Crystal	Space group	Theory	Energy relative to the ordered I222 structure [meV/atom]	Hole effective mass (harmonic mean over directions) [m0]
RbKMgSnTe4	P422	DFT (PBEsol)	10.64	0.701